LAK on r²SCAN geometries predicts that an O atom (neighbours Ga at 1.92 Å (which has 5 O), In at 2.15 Å (4 O), In at 2.21 Å (5 O), In at 2.38 Å (6 O); 3.55 Å from the defect) at an O vacancy holding one H (charge 0; as H on metal; the missing O was bonded to 1 In and 2 Zn; nearest metals Zn at 1.8 Å, Zn at 1.8 Å, In at 2.6 Å, Ga at 3.3 Å and Ga at 3.7 Å) in a-InGaZnO (In:Ga:Zn = 1:2:1) (remark: not checked against measurements; a learned potential made the glass; this form is never the stable one in HSE06) has a one-third of the trace of the ¹⁷O hyperfine tensor of -66.0 MHz, a ¹⁷O hyperfine tensor eigenvalue closest to zero of -50.0 MHz, a principal value of A(¹⁷O) with the second-largest magnitude of -51.0 MHz and a largest-magnitude principal value of the ¹⁷O hyperfine tensor of -97.0 MHz. r²SCAN predicts that an O atom (neighbours Ga at 1.80 Å (which has 3 O), Ga at 1.83 Å (4 O), Zn at 2.01 Å (4 O); 2.52 Å from the defect) at an O vacancy (charge +1; the missing O was bonded to 3 Ga; nearest metals Ga at 1.9 Å, Ga at 1.9 Å, Ga at 2.2 Å, Ga at 2.9 Å and Zn at 3.4 Å) in non-crystalline InGaZnO₄ formed by cooling at 3 kelvin per picosecond (remark: not checked against measurements; a learned potential made the glass; this form is never the stable one in HSE06) has a one-third of the trace of the ¹⁷O hyperfine tensor of -44.6 MHz, a ¹⁷O hyperfine tensor eigenvalue closest to zero of -31.1 MHz, a principal value of A(¹⁷O) with the second-largest magnitude of -31.8 MHz and a largest-magnitude principal value of the ¹⁷O hyperfine tensor of -70.9 MHz. HSE06 on r²SCAN geometries predicts that an O atom (neighbours Ga at 1.86 Å (which has 4 O), Ga at 2.14 Å (5 O), In at 2.25 Å (4 O), In at 2.52 Å (4 O); 2.91 Å from the defect) at an O vacancy (charge +1; the missing O was bonded to 2 In, 1 Ga and 1 Zn; nearest metals In at 2.0 Å, In at 2.0 Å, Ga at 2.2 Å, Zn at 2.5 Å and Zn at 3.6 Å) in a-InGaZnO (In:Ga:Zn = 1:3:2) (remark: not checked against measurements; a learned potential made the glass; this form is never the stable one in HSE06) has a one-third of the trace of the ¹⁷O hyperfine tensor of -163 MHz, a ¹⁷O hyperfine tensor eigenvalue closest to zero of -149 MHz, a principal value of A(¹⁷O) with the second-largest magnitude of -151 MHz and a largest-magnitude principal value of the ¹⁷O hyperfine tensor of -190 MHz. r²SCAN gives an O atom (neighbours Zn at 1.88 Å (which has 4 O), Zn at 1.91 Å (4 O), In at 2.13 Å (5 O); 2.81 Å from the defect) at an O vacancy (charge +1; the missing O was bonded to 1 Ga and 3 Zn; nearest metals Zn at 1.8 Å, Zn at 2.1 Å, Zn at 2.3 Å, Ga at 2.7 Å and Zn at 2.9 Å) in a-InGaZnO (In:Ga:Zn = 1:3:6) (remark: not checked against measurements; a learned potential made the glass; this form is never the stable one in HSE06) a one-third of the trace of the ¹⁷O hyperfine tensor of -51.8 MHz, a ¹⁷O hyperfine tensor eigenvalue closest to zero of -42.4 MHz, a principal value of A(¹⁷O) with the second-largest magnitude of -42.7 MHz and a largest-magnitude principal value of the ¹⁷O hyperfine tensor of -70.4 MHz. LAK on r²SCAN geometries gives an O atom (neighbours Ga at 1.87 Å (which has 3 O), In at 2.26 Å (6 O), In at 2.27 Å (6 O), In at 2.39 Å (6 O); 2.6 Å from the defect) at an O vacancy (charge +1; the missing O was bonded to 1 In and 2 Ga; nearest metals Ga at 1.9 Å, Ga at 2.0 Å, In at 2.5 Å, In at 2.9 Å and Ga at 3.2 Å) in amorphous In-Ga mixed oxide with a molar In-to-Ga ratio of 1:1 (remark: not checked against measurements; a learned potential made the glass; it may ionize in a larger cell; this form is never the stable one in HSE06) a one-third of the trace of the ¹⁷O hyperfine tensor of -82.0 MHz, a ¹⁷O hyperfine tensor eigenvalue closest to zero of -71.0 MHz, a principal value of A(¹⁷O) with the second-largest magnitude of -72.0 MHz and a largest-magnitude principal value of the ¹⁷O hyperfine tensor of -103 MHz. LAK on r²SCAN geometries gives an O atom (neighbours Ga at 1.84 Å (which has 4 O), Zn at 1.86 Å (3 O), In at 2.14 Å (5 O); 2.74 Å from the defect) at an O vacancy (charge +1; the missing O was bonded to 1 In and 3 Zn; nearest metals Zn at 1.7 Å, Zn at 1.7 Å, Zn at 1.9 Å, In at 2.4 Å and Ga at 3.6 Å) in a-InGaZnO (In:Ga:Zn = 1:1:4) (remark: not checked against measurements; a learned potential made the glass; this form is never the stable one in HSE06) a one-third of the trace of the ¹⁷O hyperfine tensor of -31.1 MHz, a ¹⁷O hyperfine tensor eigenvalue closest to zero of -21.6 MHz, a principal value of A(¹⁷O) with the second-largest magnitude of -21.7 MHz and a largest-magnitude principal value of the ¹⁷O hyperfine tensor of -49.8 MHz. LAK on r²SCAN geometries predicts that an O atom (neighbours Ga at 1.85 Å (which has 3 O), Ga at 1.87 Å (5 O), Ga at 1.95 Å (5 O); 3.43 Å from the defect) at an O vacancy holding one H (charge 0; as H on metal; the missing O was bonded to 3 Ga; nearest metals Ga at 1.8 Å, Ga at 2.2 Å, Ga at 2.2 Å, Ga at 3.0 Å and Ga at 3.2 Å) in a-Ga₂O₃ (remark: not checked against measurements; a learned potential made the glass; this form is never the stable one in HSE06) has a one-third of the trace of the ¹⁷O hyperfine tensor of -48.1 MHz, a ¹⁷O hyperfine tensor eigenvalue closest to zero of -40.6 MHz, a principal value of A(¹⁷O) with the second-largest magnitude of -41.0 MHz and a largest-magnitude principal value of the ¹⁷O hyperfine tensor of -62.6 MHz. LAK on r²SCAN geometries predicts that an O atom (neighbours Ga at 1.87 Å (which has 3 O), Zn at 2.01 Å (4 O), In at 2.22 Å (5 O), Ga at 2.23 Å (5 O); 2.87 Å from the defect) at an O vacancy (charge +1; the missing O was bonded to 2 Ga and 1 Zn; nearest metals Ga at 1.7 Å, Zn at 2.0 Å, Ga at 2.3 Å, Zn at 3.0 Å and In at 3.1 Å) in a-InGaZnO (In:Ga:Zn = 2:1:2) (remark: not checked against measurements; a learned potential made the glass; it may ionize in a larger cell; this form is never the stable one in HSE06) has a one-third of the trace of the ¹⁷O hyperfine tensor of -77.7 MHz, a ¹⁷O hyperfine tensor eigenvalue closest to zero of -68.8 MHz, a principal value of A(¹⁷O) with the second-largest magnitude of -68.8 MHz and a largest-magnitude principal value of the ¹⁷O hyperfine tensor of -95.6 MHz. LAK on r²SCAN geometries gives an O atom (neighbours Ga at 1.87 Å (which has 4 O), Zn at 1.91 Å (4 O), Ga at 2.01 Å (5 O); 3.15 Å from the defect) at an O vacancy (charge +1; the missing O was bonded to 1 In and 2 Zn; nearest metals Zn at 1.7 Å, Zn at 2.2 Å, In at 2.2 Å, Zn at 2.8 Å and In at 3.2 Å) in a-InGaZnO (In:Ga:Zn = 1:1:2) (remark: not checked against measurements; a learned potential made the glass; it may ionize in a larger cell; this form is never the stable one in HSE06) a one-third of the trace of the ¹⁷O hyperfine tensor of -31.0 MHz, a ¹⁷O hyperfine tensor eigenvalue closest to zero of -26.2 MHz, a principal value of A(¹⁷O) with the second-largest magnitude of -26.3 MHz and a largest-magnitude principal value of the ¹⁷O hyperfine tensor of -40.4 MHz. LAK on r²SCAN geometries gives an O atom (neighbours Ga at 1.81 Å (which has 3 O), Zn at 2.00 Å (4 O), Zn at 2.01 Å (4 O), Zn at 2.16 Å (4 O); 2.85 Å from the defect) at an O vacancy (charge +1; the missing O was bonded to 2 Ga and 1 Zn; nearest metals Ga at 1.6 Å, Zn at 1.8 Å, Ga at 2.1 Å, Zn at 3.4 Å and Zn at 3.4 Å) in amorphous Ga-Zn mixed oxide with a molar Ga-to-Zn ratio of 1:5 (remark: not checked against measurements; a learned potential made the glass; this form is never the stable one in HSE06) a one-third of the trace of the ¹⁷O hyperfine tensor of -28.6 MHz, a ¹⁷O hyperfine tensor eigenvalue closest to zero of -15.8 MHz, a principal value of A(¹⁷O) with the second-largest magnitude of -16.1 MHz and a largest-magnitude principal value of the ¹⁷O hyperfine tensor of -53.8 MHz. HSE06 on r²SCAN geometries predicts that an O atom (neighbours Ga at 1.91 Å (which has 4 O), Ga at 1.92 Å (4 O), In at 2.12 Å (5 O); 1.93 Å from the defect) at an O vacancy (charge +1; the missing O was bonded to 1 In and 2 Ga; nearest metals Ga at 1.6 Å, Ga at 1.7 Å, In at 2.6 Å, Ga at 3.3 Å and In at 3.7 Å) in amorphous In-Ga mixed oxide with a molar In-to-Ga ratio of 1:5 (remark: not checked against measurements; a learned potential made the glass; this form is never the stable one in HSE06) has a one-third of the trace of the ¹⁷O hyperfine tensor of -81.5 MHz, a ¹⁷O hyperfine tensor eigenvalue closest to zero of -72.4 MHz, a principal value of A(¹⁷O) with the second-largest magnitude of -72.6 MHz and a largest-magnitude principal value of the ¹⁷O hyperfine tensor of -99.4 MHz. HSE06 on r²SCAN geometries predicts that an O atom (neighbours Ga at 1.86 Å (which has 4 O), Ga at 1.91 Å (3 O), In at 2.07 Å (5 O); 2.64 Å from the defect) at an O vacancy holding one H (charge 0; as H on metal; the missing O was bonded to 3 In and 1 Ga; nearest metals Ga at 1.6 Å, In at 2.3 Å, In at 2.5 Å, In at 3.6 Å and Ga at 3.8 Å) in a-InGaZnO (In:Ga:Zn = 3:1:1) (remark: not checked against measurements; a learned potential made the glass; it may ionize in a larger cell; this form is never the stable one in HSE06) has a one-third of the trace of the ¹⁷O hyperfine tensor of -134 MHz, a ¹⁷O hyperfine tensor eigenvalue closest to zero of -124 MHz, a principal value of A(¹⁷O) with the second-largest magnitude of -124 MHz and a largest-magnitude principal value of the ¹⁷O hyperfine tensor of -153 MHz. HSE06 on r²SCAN geometries gives an O atom (neighbours Ga at 1.92 Å (which has 4 O), Zn at 2.00 Å (4 O), In at 2.14 Å (4 O), Zn at 2.24 Å (5 O); 2.98 Å from the defect) at an O vacancy (charge +1; the missing O was bonded to 3 In and 1 Zn; nearest metals In at 1.9 Å, Zn at 2.2 Å, In at 2.3 Å, In at 2.4 Å and Ga at 3.3 Å) in a-InGaZnO (In:Ga:Zn = 2:1:1) (remark: not checked against measurements; a learned potential made the glass; this form is never the stable one in HSE06) a one-third of the trace of the ¹⁷O hyperfine tensor of -48.1 MHz, a ¹⁷O hyperfine tensor eigenvalue closest to zero of -33.3 MHz, a principal value of A(¹⁷O) with the second-largest magnitude of -33.5 MHz and a largest-magnitude principal value of the ¹⁷O hyperfine tensor of -77.4 MHz. HSE06 on r²SCAN geometries predicts that an O atom (neighbours Zn at 1.95 Å (which has 4 O), Zn at 2.03 Å (4 O), Zn at 2.04 Å (3 O), Zn at 2.19 Å (5 O); 2.46 Å from the defect) with the most spin in its sphere at interstitial H (charge 0; as H on metal; nearest metals Zn at 1.7 Å, Zn at 1.8 Å, Zn at 2.1 Å, Ga at 3.3 Å and Ga at 3.5 Å) in amorphous Ga-Zn mixed oxide with a molar Ga-to-Zn ratio of 2:1 (remark: a learned potential made the glass; this form is never the stable one in HSE06) has a one-third of the trace of the ¹⁷O hyperfine tensor of -14.0 MHz, a ¹⁷O hyperfine tensor eigenvalue closest to zero of 42.0 MHz, a principal value of A(¹⁷O) with the second-largest magnitude of 43.0 MHz and a largest-magnitude principal value of the ¹⁷O hyperfine tensor of -127 MHz. HSE06 on r²SCAN geometries predicts that an O atom (neighbours Zn at 1.94 Å (which has 4 O), Zn at 2.14 Å (5 O), In at 2.16 Å (6 O), In at 2.17 Å (4 O); 3.04 Å from the defect) at an O vacancy (charge +1; the missing O was bonded to 4 In; nearest metals In at 1.9 Å, In at 2.1 Å, In at 2.4 Å, In at 2.9 Å and In at 3.7 Å) in amorphous In-Zn oxide (In:Zn = 5:1) (remark: not checked against measurements; a learned potential made the glass; it may ionize in a larger cell; this form is never the stable one in HSE06) has a one-third of the trace of the ¹⁷O hyperfine tensor of -46.7 MHz, a ¹⁷O hyperfine tensor eigenvalue closest to zero of -36.2 MHz, a principal value of A(¹⁷O) with the second-largest magnitude of -36.4 MHz and a largest-magnitude principal value of the ¹⁷O hyperfine tensor of -67.5 MHz.